Computed values

When a Ga atom (with a share of the trapped electrons; neighbours O at 1.88, 1.90 and 1.97 Å; nearest metal Ga at 2.49 Å; 1.21 Å from the defect) at an O vacancy (charge 0; the missing O was bonded to 3 Ga; nearest metals Ga at 1.2 Å, Ga at 1.7 Å, Ga at 2.6 Å, Ga at 3.1 Å and Ga at 3.1 Å) in amorphous Ga-Zn-O with Ga:Zn = 5:1 is calculated with LAK on r2SCAN geometries (remark: such values missed their lab check; a learned potential made the glass; includes a lasting rearrangement of the glass), the gallium-71 quadrupolar coupling C_Q is 27.1 MHz and the electric-field-gradient (EFG) asymmetry η is 0.77.
We ran DFT (r2SCAN) on a Ga atom (bonded to 4 O and 1 H; to 4 O without the defect; 1.89 Å from the defect) at interstitial H (charge -1; as H on metal; nearest metals Ga at 1.7 Å, Ga at 1.9 Å, Ga at 2.8 Å, Ga at 3.2 Å and Ga at 3.3 Å) in amorphous Ga2O3 (remark: such values missed their lab check; a learned potential made the glass; usually not the lowest form at this charge) and found that its gallium-71 quadrupolar coupling C_Q is 11.1 MHz and its electric-field-gradient (EFG) asymmetry η is 0.19.